Calculated properties

[harmonic transition-state theory on rev-vdW-DF2] elementary step RhCl(CO)* → RhCl* + CO* on Rh(111) at an O precoverage of 7.9 nm⁻², A = 1.01 nm² (remark: this method missed its lab check on clean surfaces' barriers; the layer rearranges into a higher form than its reference, and a lower one may exist; the barrier may be too high, as the path starts above the reactants' lowest state; the search may have missed a lower arrangement of the layer): log10 k_fwd (s⁻¹) at 200 °C = 2.2, log10 k_fwd (s⁻¹) at 300 °C = 4.0, log10 k_fwd (s⁻¹) at 400 °C = 5.3, log10 of the reverse rate coefficient in s⁻¹ per surface site at 300 °C, for unit coverages of the reacting species = 6.1
[harmonic transition-state theory on RPBE//rev-vdW-DF2] reaction CNC(CH3)NCHO* + O* → CNC(CH3)NCO* + OH* on the Ir(111) surface: log₁₀(k_1/s⁻¹), forward step, per site with θ = 1 for each adsorbed reactant, T = 200 °C = -6.6, log₁₀(k_1/s⁻¹), forward step, per site with θ = 1 for each adsorbed reactant, T = 300 °C = -2.9, log₁₀(k_1/s⁻¹), forward step, per site with θ = 1 for each adsorbed reactant, T = 400 °C = -0.3, log10 of the reverse rate coefficient in s⁻¹ per surface site at 300 °C, for unit coverages of the reacting species = -4.7
[harmonic transition-state theory on r2SCAN+rVV10//rev-vdW-DF2] the reaction Ti(CH3CH(CH3)O)3(NH3)* → Ti(CH3CH(CH3)O)3* + NH3* on N/Ti-terminated TiN(100) (remark: the same calculation in rev-vdW-DF2 missed its lab check on barriers; the saddle is mainly another motion than the bond's breaking): log10 k_fwd (s⁻¹) at 200 °C = 10.0, log10 k_fwd (s⁻¹) at 300 °C = 10.6, log10 k_fwd (s⁻¹) at 400 °C = 10.9, log10 of the reverse rate coefficient in s⁻¹ per surface site at 300 °C, for unit coverages of the reacting species = 10.6
[harmonic transition-state theory on r2SCAN+rVV10//rev-vdW-DF2] dissociation step *CC(O)CHC(CF3)O → *CHC(CF3)O + *CCO on the (0001) facet of Ru (remark: the same calculation in rev-vdW-DF2 missed its lab check on barriers): log10 k_fwd (s⁻¹) at 200 °C = 7.4, log10 k_fwd (s⁻¹) at 300 °C = 8.7, log10 k_fwd (s⁻¹) at 400 °C = 9.5, log10 of the reverse rate coefficient in s⁻¹ per surface site at 300 °C, for unit coverages of the reacting species = 3.4
[harmonic transition-state theory on r2SCAN+rVV10//rev-vdW-DF2] loss of one H atom from adsorbed N2H4 to the Mo(110) surface, leaving NH2NH* and H*, at a fluorine precoverage of 10.7 atoms per nm², A = 1.12 nm² (remark: the same calculation in rev-vdW-DF2 missed its lab check on clean surfaces' barriers; the layer has a lower arrangement that the search missed; the layer rearranges into a higher form than its reference, and a lower one may exist): log10 k_fwd (s⁻¹) at 200 °C = 5.4, log10 k_fwd (s⁻¹) at 300 °C = 6.8, log10 k_fwd (s⁻¹) at 400 °C = 7.7, log10 of the reverse rate coefficient in s⁻¹ per surface site at 300 °C, for unit coverages of the reacting species = -1.7
[harmonic transition-state theory on rev-vdW-DF2] SiFI* ⟶ SiF* + I* at the Ni-terminated (100) facet of δ-phase Ni2Si (lattice constants b < a < c) (remark: this method missed its lab check on barriers; an adsorbate has partly split; the saddle is mainly another motion than the bond's breaking): log10 k_fwd (s⁻¹) at 200 °C = 9.6, log10 k_fwd (s⁻¹) at 300 °C = 10.1, log10 k_fwd (s⁻¹) at 400 °C = 10.4
[harmonic transition-state theory on RPBE//rev-vdW-DF2] reaction SiOCH(CH2N(CH3)2)(CH3)* → dmap* + Si* on Cu(111), dmap: 1-dimethylamino-2-propoxide: log10 k_fwd (s⁻¹) at 200 °C = -3.8, log10 k_fwd (s⁻¹) at 300 °C = -0.9, log10 k_fwd (s⁻¹) at 400 °C = 1.1, log10 of the reverse rate coefficient in s⁻¹ per surface site at 300 °C, for unit coverages of the reacting species = 9.4
[harmonic transition-state theory on optB88-vdW//rev-vdW-DF2] the reaction CH3O* → CH3* + O* on Si-terminated tetragonal MoSi2(112) (remark: the same calculation in rev-vdW-DF2 missed its lab check on barriers): log10 k_fwd (s⁻¹) at 200 °C = -5.6, log10 k_fwd (s⁻¹) at 300 °C = -2.2, log10 k_fwd (s⁻¹) at 400 °C = 0.3, log10 of the reverse rate coefficient in s⁻¹ per surface site at 300 °C, for unit coverages of the reacting species = -10.9
[harmonic transition-state theory on RPBE//rev-vdW-DF2] B2* cracking to 2 atomic B* on a NiSi(111) slab with an Ni/Si mixed termination (remark: the saddle has no imaginary mode on a rigid slab; the barrier may be too low, as DFT didn't follow the whole path): log10 k_fwd (s⁻¹) at 200 °C = 7.9, log10 k_fwd (s⁻¹) at 300 °C = 8.7, log10 k_fwd (s⁻¹) at 400 °C = 9.3, log10 of the reverse rate coefficient in s⁻¹ per surface site at 300 °C, for unit coverages of the reacting species = 2.6
[harmonic transition-state theory on optB88-vdW//rev-vdW-DF2] SiHCl3* → SiHCl2* + Cl* on the Si-terminated CoSi2(111) surface (remark: the same calculation in rev-vdW-DF2 missed its lab check on barriers): log10 k_fwd (s⁻¹) at 200 °C = 0.6, log10 k_fwd (s⁻¹) at 300 °C = 2.7, log10 k_fwd (s⁻¹) at 400 °C = 4.1, log10 of the reverse rate coefficient in s⁻¹ per surface site at 300 °C, for unit coverages of the reacting species = -2.1, log10 of the reaction probability per incident gas molecule at 300 °C = -9.2
[harmonic transition-state theory on optB88-vdW//rev-vdW-DF2] the reaction CH3CH2CHC* → CH3CHCHC* + H* on Si-terminated C54-TiSi2(111) (remark: the same calculation in rev-vdW-DF2 missed its lab check on barriers): log10 k_fwd (s⁻¹) at 200 °C = 1.9, log10 k_fwd (s⁻¹) at 300 °C = 3.8, log10 k_fwd (s⁻¹) at 400 °C = 5.0, log10 of the reverse rate coefficient in s⁻¹ per surface site at 300 °C, for unit coverages of the reacting species = 5.7
[harmonic transition-state theory on r2SCAN+rVV10//rev-vdW-DF2] dissociation step *W(C2H4)Cl4 → *WCl4 + *C2H4 on the (110) facet of W (remark: the same calculation in rev-vdW-DF2 missed its lab check on barriers): log10 k_fwd (s⁻¹) at 200 °C = 5.9, log10 k_fwd (s⁻¹) at 300 °C = 7.1, log10 k_fwd (s⁻¹) at 400 °C = 8.0, log10 of the reverse rate coefficient in s⁻¹ per surface site at 300 °C, for unit coverages of the reacting species = 2.8